Computed values

LaRhIn (#157), neutral La-on-In antisite (LaIn), relative to the pure elements, supercell of 27 atoms | PET-MAD-S 1.6 (machine-learned potential) | formation energy 0.51 eV
Te4AsP3S2 (#8) | r²SCAN+D3(BJ) | formation enthalpy 0.05 eV/atom
(11-20) Zr2TaC2N surface (#156), 8.1-Å-thick slab | r²SCAN+SOC | electronic density of states near the Fermi level (within about 0.2 eV) 0.354 states/eV per atom
RuIr4Co3 (P4/mmm), (110) surface, 7.5 Å film | r²SCAN+rVV10 (remark: doubtful) | calculated Eg 0.00 eV
K2CaMgAs2 (#115), Si dopant on an As site (SiAs), 1-in-8 replacement | PBEsol+D3 | net spin magnetic moment per cell 1 μB | highest spin magnetic moment among all atomic sites 0.517 μB
anti-ThCr2Si2-type La2BiO2, Ta dopant on a Bi site (TaBi), 1-in-5 replacement | DFT-LDA (remark: doubtful: it includes the strain energy of another functional's geometry) | ΔE_sub 5.68 eV
NbIr2Rh (#123) | r²SCAN+SOC | electronic density of states near the Fermi level (within about 0.4 eV) 0.434 states/eV per atom
FeNiSe4 (#12) | r²SCAN+rVV10 | electronic density of states near the Fermi level (within about 0.2 eV) 0.521 states/eV per atom | DOS spin polarization near EF -51.42 % | highest spin magnetic moment among all atomic sites 1.923 μB
ordered PbS0.625Se0.375 (#6), neutral Pb vacancy (VPb) (site 1 of 8), relative to the pure elements, supercell of 32 atoms | r²SCAN-L (remark: doubtful: it includes the strain energy of another functional's geometry) | formation energy 2.55 eV
Sr2Bi2O2Se3 (C2/m) | DFT (r2SCAN) | separation of the closest pair of atoms 2.085 Å
cubic calcium fluoride | DFT-LDA | 50th-percentile optical transition energy 12.37 eV
ZnReF6 (R-3), (11-20) surface, 12.9 Å film | DFT (r2SCAN) | ionization potential (IP) 6.20 eV
ordered Mg0.6Hg0.4Se (#119) | DFT (PBEsol) | compression modulus 49 GPa
(11-20) Ca2BiS surface (#166), 6.0-Å-thick slab | DFT (PBEsol) | surface formation energy 0.76 J/m2
YRhAu2 (#123), Lu dopant on an Y site (LuY), 1-in-8 replacement | DFT (r2SCAN) | ΔE_sub -0.13 eV
Ba2UNiO6 (Fm-3m) | PET-OMat-S (machine-learned potential) | volume 15.0 A^3/atom
YFeF6 (#12), 2D form, 2 monolayers | r²SCAN+rVV10 | highest spin magnetic moment among all atomic sites 4.127 μB
ordered PtS1.5Se0.5, neutral S-on-Se antisite (SSe) in a sheet, relative to the pure elements, supercell of 36 atoms | hybrid DFT (HSE06) | formation energy 0.04 eV
L12 VIr3, Mg dopant on a vanadium site (Mg(V)), 1-in-8 replacement | PET-OMat-S (machine-learned potential) | ΔE_sub 0.83 eV
CsRb2ScF6 (Fm-3m) | WC (remark: doubtful: it includes the strain energy of another functional's geometry) | formation enthalpy -3.22 eV/atom
CrRh3 (#187), Cu dopant on a Rh site (CuRh) (next to 3 Cr and 9 Rh), 1-in-27 replacement | hybrid DFT (HSE06) | electronic density of states near the Fermi level (within about 0.4 eV) 0.730 states/eV per atom
TaNb5C3 (#146), neutral Ta vacancy (VTa), cell size N_atoms = 36 | mTASK | electronic density of states near the Fermi level (within about 0.4 eV) 0.427 states/eV per atom
Cr2Co5Ir (#139) | DFT (PBEsol) (remark: doubtful) | formation enthalpy -0.02 eV/atom
Ba5Mg4Ga, (110)-oriented slab, ~9 Å slab cut parallel to the {110} planes of the cubic parent structure | DFT (r2SCAN) | electronic density of states near the Fermi level (within about 0.2 eV) 0.998 states/eV per atom